Task: estimate the HSE06-D3(BJ)//r2SCAN+rVV10 result for (ethylcyclopentadienyl)(pyrrolyl)ruthenium adsorbed on a full inhibitor layer of bis(dimethylamino)dimethylsilane (bound by SiMe2(NMe2)2 + H* → SiC4H12N* + C2H7N; 2.1 per nm²), less one molecule per cell, on a-SiO₂ with a surface OH coverage of 4.1 per nm² (in-plane cell area 1.45 nm²) (remark: not checked against measurements; one patch of a glass that a learned potential made; the reference layer relaxed to a lower form; the slab has a lower form).
Answer: energy of molecular adsorption, with negative values meaning bound -1.21 eV

Q: What does HSE06-D3(BJ)//r2SCAN+rVV10 give for isopropoxodimethylaluminium adsorbed on a full inhibitor layer of acetylacetone (enol) (bound by Hacac + OH* → C5H7O2* + H2O; 3.6 per nm²), less one molecule per cell, on a-Al₂O₃ with a surface OH coverage of 7.2 per nm² (in-plane cell area 1.11 nm²) (remark: not checked against measurements; a better pose may have been missed; one patch of a glass that a learned potential made; the slab has a lower form)?
A: The energy of molecular adsorption, with negative values meaning bound is -1.34 eV.

Q: What does rev-vdW-DF2//r2SCAN+rVV10 give for tricarbonyl(trimethylenemethane)ruthenium adsorbed on a full inhibitor layer of bis(dimethylamino)dimethylsilane (bound by SiMe2(NMe2)2 + H* → SiC4H12N* + C2H7N; 1.7 per nm²), less one molecule per cell, on a-HfO₂ with a surface OH coverage of 6.7 per nm² (in-plane cell area 1.19 nm²) (remark: not checked against measurements; one patch of a glass that a learned potential made)?
A: The energy of molecular adsorption, with negative values meaning bound is -0.75 eV.

Q: What does optB88-vdW//r2SCAN+rVV10 give for bis(ethylcyclopentadienyl)ruthenium adsorbed on a full inhibitor layer of methanethiol (bound by MeSH → CH3S* + ½ H2; 6.3 per nm²) on bare Ru(0001) (1.57 nm² cell) (remark: not checked against measurements)?
A: The energy of molecular adsorption, with negative values meaning bound is -0.68 eV.

Task: estimate the optB88-vdW//r2SCAN+rVV10 result for (cyclopentadienyl)tris(dimethylamido)hafnium adsorbed on a full inhibitor layer of (dimethylamino)trimethylsilane (bound by SiMe3(NMe2) → SiC5H14N* + ½ H2; 2.0 per nm²) on clean (110) facet of W (in-plane cell area 1.48 nm²) (remark: not checked against measurements).
Answer: energy of molecular adsorption, with negative values meaning bound -0.91 eV

Q: What does optB88-vdW//r2SCAN+rVV10 give for chlorotrimethylsilane adsorbed on amorphous Si3N4 with 4.3 NH2 and 4.3 NH per nm² (1.16 nm² cell) (remark: not checked against measurements; one patch of a glass that a learned potential made; the slab has a lower form)?
A: The energy of molecular adsorption, with negative values meaning bound is -0.67 eV.

Q: What does rev-vdW-DF2//r2SCAN+rVV10 give for MoCl5 adsorbed on a full inhibitor layer of methanethiol (bound by MeSH → CH3S* + ½ H2; 7.8 per nm²), less one molecule per cell, on bare Mo(110) (1.54 nm² cell) (remark: not checked against measurements; the adsorbed precursor is ionized, so this holds only at about one per cell)?
A: The energy of molecular adsorption, with negative values meaning bound is -2.06 eV.

Task: estimate the ωB97M-V//r2SCAN+rVV10 result for TiCl4 adsorbed on amorphous TiO2 with 4.1 OH per nm² (1.46 nm² cell) (remark: not checked against measurements; one patch of a glass that a learned potential made; the adsorbed molecule has a nearly broken bond).
Answer: energy of molecular adsorption, with negative values meaning bound -1.59 eV

Task: estimate the optB88-vdW//r2SCAN+rVV10 result for bis(ethylcyclopentadienyl)ruthenium adsorbed on TiN(111) surface with 1 ML of NH at the lattice positions of the next N layer (in-plane cell area 0.93 nm²) (remark: not checked against measurements).
Answer: energy of molecular adsorption, with negative values meaning bound -1.19 eV

Q: What does r2SCAN+rVV10 give for bis(cyclopentadienyl)dimethylhafnium adsorbed on amorphous Ta2O5 with 4.7 OH per nm² (1.27 nm² cell) (remark: not checked against measurements; one patch of a glass that a learned potential made; the slab has a lower form)?
A: The energy of molecular adsorption, with negative values meaning bound is -1.39 eV.

Task: estimate the r2SCAN+rVV10 result for tris(acetylacetonato)ruthenium adsorbed on native oxide of molybdenum, modeled as amorphous MoO₃ with 4.1 OH per nm² (in-plane cell area 1.46 nm²) (remark: not checked against measurements; an electron probably moves on adsorption; one patch of a glass that a learned potential made; the adsorbed molecule is an ion).
Answer: energy of molecular adsorption, with negative values meaning bound -1.81 eV

Task: estimate the rev-vdW-DF2//r2SCAN+rVV10 result for tricarbonyl(trimethylenemethane)ruthenium adsorbed on a full inhibitor layer of acetic acid (bound by AcOH → C2H3O2* + H*; 3.2 per nm²), less one molecule per cell, on clean (001) surface of C54-type TiSi₂ (in-plane cell area 1.57 nm²) (remark: not checked against measurements; its electronic state is in doubt; the slab has a lower form).
Answer: energy of molecular adsorption, with negative values meaning bound -0.60 eV

Task: estimate the rev-vdW-DF2//r2SCAN+rVV10 result for bis(ethylcyclopentadienyl)ruthenium adsorbed on a full inhibitor layer of acetic acid (bound by AcOH → C2H3O2* + ½ H2; 6.7 per nm²) on bare Cu(111) (1.48 nm² cell) (remark: not checked against measurements).
Answer: energy of molecular adsorption, with negative values meaning bound -0.40 eV

Task: estimate the rev-vdW-DF2//r2SCAN+rVV10 result for bis(cyclopentadienyl)ruthenium adsorbed on 4H-SiC(0001) surface with each outermost Si atom capped by a single H (in-plane cell area 0.98 nm²) (remark: not checked against measurements; on the hexagonally stacked one of this polytype's two terraces).
Answer: energy of molecular adsorption, with negative values meaning bound -0.38 eV

Q: What does rev-vdW-DF2//r2SCAN+rVV10 give for tricarbonyl(trimethylenemethane)ruthenium adsorbed on a full inhibitor layer of butanethiol (bound by BuSH + OH* → C4H9S* + H2O; 5.2 per nm²), less one molecule per cell, on amorphous InGaZnO4 with 6.9 OH per nm² (1.16 nm² cell) (remark: not checked against measurements; one patch of a glass that a learned potential made; the slab has a lower form)?
A: The energy of molecular adsorption, with negative values meaning bound is -0.42 eV.

Task: estimate the r2SCAN+rVV10 result for tetrakis(dimethylamido)zirconium adsorbed on clean (0001) facet of Co (in-plane cell area 0.84 nm²) (remark: crowded by its periodic images).
Answer: energy of molecular adsorption, with negative values meaning bound -2.76 eV